Simulation summary

* MnPb₂TeO₆ (Fm-3m): r2SCAN+U nearest neighbours (Te–O) 1.93 Å, nearest neighbours (Mn–O) 2.12 Å, nearest neighbours (Pb–O) 2.87 Å
* AgZnRhF6 (P-31c), at 300 K: DFT-r2SCAN median speed (heat carriers along the worst direction) 1.2 km/s, median lifetime (heat carriers along the worst direction) 5.6 ps